Computed values

At the PET-OMAD-S (machine-learned potential) level, Zr2O [P-3m1] shows a bulk modulus B of 160 GPa.
At the PBEsol+D3 level, K$_4$HClBr$_2$ [P2/m] (+2.25% biaxial strain in the (001) plane) shows an energy relative to the unstrained structure of 1.415 meV atom⁻¹ and an average in-plane stress (tensile positive) of 0.479 GPa.
At the DFT (r2SCAN) level, BeZn3Te4 [P-4m2] (+2.4% biaxial strain in the (100) plane, other dimensions held) shows a minimum optical phonon frequency ω$_{min}$ at the Γ point (imaginary modes negative) of 51.60 cm-1, an average ε$_∞$ of 7.626 and a direction-averaged n(0) of 2.761.
At the DFT (PBEsol) level, CuGePS [R3m] (+3.38% shear strain between [1-100] and [11-20]) shows a minimum optical phonon frequency ω$_{min}$ at the Γ point (imaginary modes negative) of 71.53 cm-1.
At the DFT (PBEsol) level, Sn$_4$CGe$_3$ [P3m1] shows a volume per atom of 25.1 Å³ per atom.
According to DFT (r2SCAN), Sn2GeSi5 [P-42m] (+3% uniaxial strain along [110]) has a length of lattice vector a of 5.818 Å, a unit-cell parameter c of 5.715 Å, a D$_{calc}$ of 3.869 g/cm³, an average nearest-neighbor distance of 2.454 Å, a minimum first-shell distance around Sn of 2.567 Å and a maximum first-shell bond length around tin of 2.586 Å.
According to DFT (r2SCAN), La$_2$TaNb$_3$Ir$_4$ [C222] (remark: without LO-TO splitting) has a top zone-centre optical mode of 273 cm-1.
At the MACE-MPA-0 (machine-learned potential) level, V$_3$Co$_2$Ir [C2/m] shows an isotropic shear modulus μ (Hill approximation) of 79.21 GPa, an E$_{VRH}$ of 211.5 GPa, a highest zone-center phonon frequency of the computed cell of 252.3 cm-1, a mixing energy relative to VIr and VCo in the P4/mmm structure of -19.56 meV atom⁻¹, a Hill-averaged Poisson ratio of 0.335 and a polycrystalline P-wave velocity of 5.578 km/s.
At the DFT (r2SCAN) level, cubic Laves phase TiCo$_2$ shows a formation enthalpy of -0.15 eV atom⁻¹.
At the vdW-DF2 level, In$_2$PdNi [P4/mmm] (on the lattice of Mg2PdNi) (remark: doubtful: it relaxed to a cell whose proportions differ from the given one's by over 8%; without LO-TO splitting) shows a top zone-centre optical mode of 223 cm-1.
At the DFT (PBEsol) level, PdAgCu [P3m1] shows a bulk modulus B of 160 GPa.
According to DFT (PBEsol), Sc3Pd2Ag [P4/mmm] has a bulk modulus B of 111 GPa.